DFT results

gaseous NFBr⁻, triplet, in loosely held pieces, anion of: bromofluoronitrogen / ωB97X-D3(BJ) / distance between N and F: 1.323 angstrom / distance between N and Br: 3.213 angstrom / θ(Br–N–F): 97 °
gaseous NF2Br⁺, doublet, cation of: bromodifluoroamine / ωB97X-D3(BJ) / r(N-F) (center to ligand): 1.297 angstrom / distance between N and Br: 1.806 angstrom / θ(Br–N–F): 119 ° / angle between two N–F bonds: 110 °